Simulation summary

With r2SCAN, we obtain for LiCeIr in No. 62 a magnetic moment of 0.15 μB per atom.
With PBE, we obtain for Th3Pt3Bi4 in I-43d a magnetic moment of 0.00 μB per atom.
Calculations on lithium metaborate in No. 166 with r2SCANh yield a magnetic moment of 0.00 μB per atom.
With r2SCAN+U+rVV10, we obtain for WTc3N3Cl9 in Cm a magnetic moment of 0.00 μB per atom.